DFT results

At the a collision-limit estimate on ωB97M-V//PBE0-D3(BJ) level, the gas-phase reaction B(NMe2)(OiPr)2 → B(NMe2)(OiPr) + OiPr (remark: not checked against measurements) shows a log10 k∞ (s⁻¹), upper bound, 200 °C of -38.7, a log10 k∞ (s⁻¹), upper bound, 300 °C of -28.2 and a log10 k∞ (s⁻¹), upper bound, 400 °C of -20.9.
At the a collision-limit estimate on ωB97M(2)//PBE0-D3(BJ) level, the gas-phase reaction [AlMe2(OtBu)]2 → 2 AlMe2(OtBu) (remark: not checked against measurements) shows a log10 k∞ (s⁻¹), upper bound, 200 °C of -6.0, a log10 k∞ (s⁻¹), upper bound, 300 °C of -1.3 and a log10 k∞ (s⁻¹), upper bound, 400 °C of 2.0.
According to a collision-limit estimate on CCSD(T)//PBE0-D3(BJ), the gas-phase reaction TaCl4Br → TaCl4 + Br (remark: not checked against measurements) has a log10 k∞ (s⁻¹), upper bound, 200 °C of -14.3, a log10 k∞ (s⁻¹), upper bound, 300 °C of -8.9 and a log10 k∞ (s⁻¹), upper bound, 400 °C of -5.1.
According to a collision-limit estimate on ωB97M-V//PBE0-D3(BJ), the gas-phase reaction AuMe(PH3) → AuMe + PH3 (remark: not checked against measurements) has a log10 k∞ (s⁻¹), upper bound, 200 °C of 1.3, a log10 k∞ (s⁻¹), upper bound, 300 °C of 4.0 and a log10 k∞ (s⁻¹), upper bound, 400 °C of 5.9.
According to a collision-limit estimate on ωB97M(2)//PBE0-D3(BJ), the gas-phase reaction Fe(CO)4(N2) → Fe(CO)4 + N2 (remark: not checked against measurements; far from the other functionals; a ground state's spin is unsure) has a log10 k∞ (s⁻¹), upper bound, 200 °C of 4.1, a log10 k∞ (s⁻¹), upper bound, 300 °C of 6.7 and a log10 k∞ (s⁻¹), upper bound, 400 °C of 8.4.
According to a collision-limit estimate on PBE0-D3(BJ), the gas-phase reaction SiMe → Si + Me (remark: not checked against measurements) has a log10 k∞ (s⁻¹), upper bound, 200 °C of -16.3, a log10 k∞ (s⁻¹), upper bound, 300 °C of -10.6 and a log10 k∞ (s⁻¹), upper bound, 400 °C of -6.7.
According to a collision-limit estimate on ωB97M-V//PBE0-D3(BJ), the gas-phase reaction SeH(NEtMe) → SeH + NEtMe (remark: not checked against measurements) has a log10 k∞ (s⁻¹), upper bound, 200 °C of -3.2, a log10 k∞ (s⁻¹), upper bound, 300 °C of 0.5 and a log10 k∞ (s⁻¹), upper bound, 400 °C of 3.0.
At the a collision-limit estimate on CCSD(T)//PBE0-D3(BJ) level, the gas-phase reaction SnH3Br → SnH3 + Br (remark: not checked against measurements) shows a log10 k∞ (s⁻¹), upper bound, 200 °C of -20.2, a log10 k∞ (s⁻¹), upper bound, 300 °C of -13.8 and a log10 k∞ (s⁻¹), upper bound, 400 °C of -9.4.
At the a collision-limit estimate on ωB97M-V//PBE0-D3(BJ) level, the gas-phase reaction Al(nPr)3 → Al(nPr)2 + nPr (remark: not checked against measurements) shows a log10 k∞ (s⁻¹), upper bound, 200 °C of -16.3, a log10 k∞ (s⁻¹), upper bound, 300 °C of -9.7 and a log10 k∞ (s⁻¹), upper bound, 400 °C of -5.1.
At the a collision-limit estimate on PBE0-D3(BJ) level, the gas-phase reaction TiCl3(NEt2) → TiCl3 + NEt2 (remark: not checked against measurements) shows a log10 k∞ (s⁻¹), upper bound, 200 °C of -12.6, a log10 k∞ (s⁻¹), upper bound, 300 °C of -7.0 and a log10 k∞ (s⁻¹), upper bound, 400 °C of -3.1.
According to a collision-limit estimate on ωB97M-V//PBE0-D3(BJ), the gas-phase reaction Ir(allyl)(chd) → Ir(chd) + allyl (chd: 1,3-cyclohexadiene) (remark: not checked against measurements) has a log10 k∞ (s⁻¹), upper bound, 200 °C of -24.9, a log10 k∞ (s⁻¹), upper bound, 300 °C of -17.0 and a log10 k∞ (s⁻¹), upper bound, 400 °C of -11.5.
At the a collision-limit estimate on ωB97M-V//PBE0-D3(BJ) level, the gas-phase reaction Ag(guan) → Ag + guan (guan: N,N'-diisopropyl-2-dimethylamidoguanidinato) (remark: not checked against measurements) shows a log10 k∞ (s⁻¹), upper bound, 200 °C of -5.5, a log10 k∞ (s⁻¹), upper bound, 300 °C of -1.6 and a log10 k∞ (s⁻¹), upper bound, 400 °C of 1.1.
At the a collision-limit estimate on ωB97M-V//PBE0-D3(BJ) level, the gas-phase reaction Cr(CO)5(NCMe) → Cr(CO)5 + MeCN (NCMe: acetonitrile) (remark: not checked against measurements) shows a log10 k∞ (s⁻¹), upper bound, 200 °C of 5.4, a log10 k∞ (s⁻¹), upper bound, 300 °C of 7.7 and a log10 k∞ (s⁻¹), upper bound, 400 °C of 9.3.
According to a collision-limit estimate on r2SCAN-D4//PBE0-D3(BJ), the gas-phase reaction TaF5(thf) → TaF5 + THF (thf: tetrahydrofuran) (remark: not checked against measurements) has a log10 k∞ (s⁻¹), upper bound, 200 °C of 5.5, a log10 k∞ (s⁻¹), upper bound, 300 °C of 7.7 and a log10 k∞ (s⁻¹), upper bound, 400 °C of 9.3.
According to a collision-limit estimate on CCSD(T)//PBE0-D3(BJ), the gas-phase reaction Rh(CO)3(NO) → Rh(CO)3 + NO (remark: not checked against measurements) has a log10 k∞ (s⁻¹), upper bound, 200 °C of 1.0, a log10 k∞ (s⁻¹), upper bound, 300 °C of 4.1 and a log10 k∞ (s⁻¹), upper bound, 400 °C of 6.4.
According to a collision-limit estimate on r2SCAN-D4//PBE0-D3(BJ), the gas-phase reaction MoO2Cl2(NHMe2) → MoO2Cl2 + HNMe2 (remark: not checked against measurements) has a log10 k∞ (s⁻¹), upper bound, 200 °C of 9.1, a log10 k∞ (s⁻¹), upper bound, 300 °C of 10.8 and a log10 k∞ (s⁻¹), upper bound, 400 °C of 12.0.
According to a collision-limit estimate on ωB97M(2)//PBE0-D3(BJ), the gas-phase reaction HfCpF3 → HfCpF2 + F (remark: not checked against measurements) has a log10 k∞ (s⁻¹), upper bound, 200 °C of -52.8, a log10 k∞ (s⁻¹), upper bound, 300 °C of -40.4 and a log10 k∞ (s⁻¹), upper bound, 400 °C of -31.7.
According to a collision-limit estimate on ωB97M-V//PBE0-D3(BJ), the gas-phase reaction [InCl2(NMe2)]2 → 2 InCl2(NMe2) (remark: not checked against measurements) has a log10 k∞ (s⁻¹), upper bound, 200 °C of -6.9, a log10 k∞ (s⁻¹), upper bound, 300 °C of -2.2 and a log10 k∞ (s⁻¹), upper bound, 400 °C of 1.1.
According to a collision-limit estimate on CCSD(T)//PBE0-D3(BJ), the gas-phase reaction MoO2Cl2(thf) → MoO2Cl2 + THF (thf: tetrahydrofuran) (remark: not checked against measurements) has a log10 k∞ (s⁻¹), upper bound, 200 °C of 11.9 and a log10 k∞ (s⁻¹), upper bound, 300 °C of 13.1.
At the a collision-limit estimate on CCSD(T)//PBE0-D3(BJ) level, the gas-phase reaction [Zn(NMe2)2]2 → 2 Zn(NMe2)2 (remark: not checked against measurements) shows a log10 k∞ (s⁻¹), upper bound, 200 °C of 0.3, a log10 k∞ (s⁻¹), upper bound, 300 °C of 3.5 and a log10 k∞ (s⁻¹), upper bound, 400 °C of 5.8.
According to a collision-limit estimate on ωB97M(2)//PBE0-D3(BJ), the gas-phase reaction PF4 → PF3 + F (remark: not checked against measurements) has a log10 k∞ (s⁻¹), upper bound, 200 °C of -7.8, a log10 k∞ (s⁻¹), upper bound, 300 °C of -3.5 and a log10 k∞ (s⁻¹), upper bound, 400 °C of -0.5.
According to a collision-limit estimate on ωB97M-V//PBE0-D3(BJ), the gas-phase reaction BEtCl2 → BCl2 + Et (remark: not checked against measurements) has a log10 k∞ (s⁻¹), upper bound, 200 °C of -28.6, a log10 k∞ (s⁻¹), upper bound, 300 °C of -20.1 and a log10 k∞ (s⁻¹), upper bound, 400 °C of -14.2.
At the a collision-limit estimate on PBE0-D3(BJ) level, the gas-phase reaction Pt(nacnac)2 → Pt(nacnac) + nacnac (nacnac: N,N'-dimethyl-2,4-pentanediiminato) (remark: not checked against measurements) shows a log10 k∞ (s⁻¹), upper bound, 200 °C of -20.1, a log10 k∞ (s⁻¹), upper bound, 300 °C of -12.5 and a log10 k∞ (s⁻¹), upper bound, 400 °C of -7.1.
At the a collision-limit estimate on ωB97M(2)//PBE0-D3(BJ) level, the gas-phase reaction [ScMe3]2 → 2 ScMe3 (remark: not checked against measurements) shows a log10 k∞ (s⁻¹), upper bound, 200 °C of -4.0, a log10 k∞ (s⁻¹), upper bound, 300 °C of 0.2 and a log10 k∞ (s⁻¹), upper bound, 400 °C of 3.2.